Computed values

reaction Co(acac)3* + H* → Co(acac)2* + Hacac* on Co/Si-terminated CoSi(100), Hacac: acetylacetone (enol), acac: acetylacetonate by rev-vdW-DF2 (remark: the saddle is only one stage's, and another may be higher; DFT didn't follow the whole path) → length of the breaking Co-O bond in the transition state 1.96 Å, O-H bond length in the transition state (forming bond) 1.29 Å, ν‡ (magnitude of the imaginary frequency, fixed slab) 1267 1/cm, q_Bader(ads) at the TS -0.80 e, zero-point energy contribution to the forward activation barrier -0.08 eV
the reaction Co(CH3C(O)CHC(CH2)O)* → Co* + CH3C(O)CHC(CH2)O* on Co(0001) by rev-vdW-DF2 → length of the breaking Co-O bond in the transition state 2.65 Å, ν‡ (magnitude of the imaginary frequency, fixed slab) 39 1/cm, q_Bader(ads) at the TS -1.25 e, zero-point energy contribution to the forward activation barrier 0.02 eV
reaction Co(acac)2* → Co(acac)* + acac* on Si-terminated CoSi2(111), acac: acetylacetonate by rev-vdW-DF2 (remark: DFT didn't follow the whole path) → length of the breaking Co-O bond in the transition state 2.22 Å, ν‡ (magnitude of the imaginary frequency, fixed slab) 122 1/cm, q_Bader(ads) at the TS -2.15 e, zero-point energy contribution to the forward activation barrier -0.06 eV